Computed values

- amorphous Y45Ta24Ti22Sc9 oxide: r2SCAN with HSE06's shift (remark: a learned potential made the glass) theoretical optical band gap (Tauc) 4.52 eV, RI at 633 nm 2.100
- melt-quenched amorphous Ge0.36Se0.57S0.07: r2SCAN+rVV10 (remark: a learned potential made the glass) gravimetric density 4.124 g/cm^3, Young's modulus (Y) 18.7 GPa, mean number of nearest neighbours 2.70, average bond length 2.374 Å, energy of formation -0.206 eV/atom
- melt-quenched amorphous Si0.7B0.24Sr0.06O1.82: r²SCAN (remark: a learned potential made the glass) static relative permittivity 4.18
- melt-quenched amorphous Al0.63Zr0.3Ti0.07O1.685: r2SCAN+rVV10 (remark: a learned potential made the glass) gravimetric density 4.039 g/cm^3, Young's modulus (Y) 144 GPa, average cation coordination number 5.25, average bond length 1.943 Å, energy of formation -3.35 eV/atom
- melt-quenched amorphous Al0.36Mg0.36Hf0.28O1.46: r²SCAN (remark: a learned potential made the glass) static relative permittivity 12.4
- melt-quenched amorphous Si0.52B0.37Mg0.11O1.705: r²SCAN (remark: a learned potential made the glass) static relative permittivity 4.08
- melt-quenched amorphous Hf0.54Ti0.33Ta0.13O2.065: r²SCAN (remark: a learned potential made the glass) static relative permittivity 23.2
- melt-quenched amorphous Zn0.54In0.17Ga0.16Sn0.13O1.295: r²SCAN (remark: a learned potential made the glass) static relative permittivity 13.7